DFT results

compound & symmetry & experimental value & method & remark & result \\
\hline
ordered Ge₀.₁₈₇₅Si₀.₈₁₂₅ & P1 & - & HSE06 hybrid DFT & - & calculated least direct gap 1.42 eV; calculated band gap with spin-orbit coupling 1.06 eV; density 2.94 g/cm³; energy above competing phases 8 meV/atom \\
NaCu₂NbS₄ & Ama2 & - & HSE06 hybrid DFT & - & calculated least direct gap 2.63 eV \\
cubic Ag₂O & - & band gap = 1.2 eV (300 K) & r2SCAN meta-GGA & - & calculated least direct gap 0.24 eV \\
Na₂Pb₃S₄ & C2/m & - & HSE06+D3 & - & calculated least direct gap 1.97 eV; density 5.82 g/cm³; energy above competing phases 54 meV/atom \\
Mg₂HgTe₃ & Cc & - & HSE06+D3 & - & calculated least direct gap 2.24 eV; calculated band gap with spin-orbit coupling 1.96 eV; density 5.39 g/cm³; energy above competing phases 55 meV/atom \\
B2 CsF & - & - & HSE06 hybrid DFT & - & calculated least direct gap 7.99 eV \\
TbMg₄O(BO₃)₃ & Cm & - & PBE0 & 4f levels left out & calculated least direct gap 6.59 eV \\
Rb₂TiO₃ & Cmce & - & HSE06 hybrid DFT & - & calculated least direct gap 5.68 eV \\
PbSn₄Te₅ & I4/mmm & - & HSE06 hybrid DFT & - & calculated least direct gap 0.37 eV; calculated band gap with spin-orbit coupling 0.00 eV \\
LaP₇ & P2₁/c & - & HSE06 hybrid DFT & - & calculated least direct gap 1.56 eV \\
In₁₀Sn₆S₂₁ & P1 & - & HSE06 hybrid DFT & - & calculated least direct gap 1.34 eV; calculated band gap with spin-orbit coupling 1.31 eV \\
Ga₂Te₃ & Imm2 & Ga2Te3 (sphalerite, F-43m): band gap = 1.35 eV (298 K) & HSE06 hybrid DFT & - & calculated least direct gap 1.18 eV; calculated band gap with spin-orbit coupling 0.93 eV \\
Rb₂Bi₄Se₇ & P2₁/m & - & HSE06 hybrid DFT & - & calculated least direct gap 1.21 eV; calculated band gap with spin-orbit coupling 0.65 eV \\
YSiTe₃ & P3̄1m & - & HSE06 hybrid DFT & - & calculated least direct gap 1.72 eV; calculated band gap with spin-orbit coupling 1.22 eV \\
BaMgO₂ & Pnma & - & HSE06 hybrid DFT & - & calculated least direct gap 4.43 eV \\
Zn₂InSbO₆ & R3 & - & HSE06 hybrid DFT & - & calculated least direct gap 3.15 eV; density 6.80 g/cm³; energy above competing phases 23 meV/atom \\
Ba3Te4O11 & P-1 & - & HSE06 hybrid DFT & - & calculated least direct gap 4.53 eV; calculated band gap with spin-orbit coupling 4.51 eV; density 5.32 g/cm³; energy above competing phases -21 meV/atom \\
BeSiSb₂ & I4̄2d & - & HSE06 hybrid DFT & - & calculated least direct gap 1.33 eV; calculated band gap with spin-orbit coupling 0.73 eV \\
Na2InAlTe4 & I-4 & - & HSE06+D3 & - & calculated least direct gap 2.57 eV; calculated band gap with spin-orbit coupling 2.39 eV; density 4.44 g/cm³; energy above competing phases 57 meV/atom \\
Ba3SbBO3 & P63/mmc & - & HSE06 hybrid DFT & - & calculated least direct gap 2.44 eV \\
Rb₂PbO₃ & Cmc2₁ & Rb2PbO3 (Pnma): density = 5.84 g/cm³ (single crystal, X-ray density, X-ray diffraction) & HSE06+D3 & - & calculated least direct gap 2.92 eV; calculated band gap with spin-orbit coupling 2.91 eV; density 6.05 g/cm³; energy above competing phases -41 meV/atom \\
InP & - & band gap = 1.35 eV (sphalerite, at Γ) & HSE06 hybrid DFT & - & calculated least direct gap 1.42 eV \\
ordered Hg₀.₇₅Zn₀.₂₅Te & P4̄3m & - & HSE06+D3 & - & calculated least direct gap 0.61 eV; calculated band gap with spin-orbit coupling 0.30 eV; density 7.67 g/cm³; energy above competing phases 6 meV/atom \\
langasite-type Sr₃Ga₃TaSi₂O₁₄ & - & density = 5.12 g/cm³ (langasite type, single crystal, 298 K) & HSE06 hybrid DFT & - & calculated least direct gap 5.90 eV; calculated band gap with spin-orbit coupling 5.80 eV; density 5.08 g/cm³; energy above competing phases -14 meV/atom \\